DFT results

Q: What does GGA-PBEsol give for Al3InP3As (No. 6)?
A: The calculated minimum direct band gap is 1.575 eV.

Task: estimate the LDA result for Sn2Pb3SeTe4 (No. 166).
Answer: calculated minimum direct band gap 0.331 eV

Q: What does LDA give for tetragonal scheelite BiVO4 (I41/a)?
A: The calculated minimum direct band gap is 2.106 eV.

Task: estimate the HSE result for hexagonal gallium sesquisulfide.
Answer: calculated minimum direct band gap 2.936 eV
Experiment gives Ga2S3 (α, monoclinic, Cc) an optical gap of 3.44 eV.

Q: What does SCAN0 give for BaRbAs (No. 216)?
A: The calculated minimum direct band gap is 2.565 eV.

Task: estimate the WC result for NaMgAs (P4/nmm).
Answer: calculated minimum direct band gap 1.024 eV

Q: What does LDA give for Pb3SiO8 (No. 65) (lattice fixed to that of Sn3SiO8)?
A: The calculated minimum direct band gap is 0.278 eV.

Q: What does r²SCAN give for SnPb4Te5 (No. 12)?
A: The calculated minimum direct band gap is 0.831 eV.
As measured, Pb0.8Sn0.2Te (alloy, Fm-3m) has a band gap of 0.21 eV (300 K, p-type, near-surface region, from extrapolation of capacitance curve, electrolyte capacitance-voltage).

Task: estimate the HSE12s result for cuprite (copper(I) oxide).
Answer: calculated minimum direct band gap 2.306 eV
As measured, Cu2O (Pn-3m) has a band gap of 2.1 eV (direct).

Task: estimate the GW (G0W0 from PBE) result for TiCsO6I (No. 149).
Answer: calculated minimum direct band gap 4.191 eV

Q: What does DD-RSH-CAM give for cadmium selenide (No. 160) (lattice fixed to that of CdS)?
A: The calculated minimum direct band gap is 2.307 eV.
Experiment gives unstrained CdSe (P63mc) a band gap of 1.7 eV (bulk).

Q: What does sX-LDA give for Ga5PAs3Sb (No. 44)?
A: The calculated minimum direct band gap is 0.783 eV.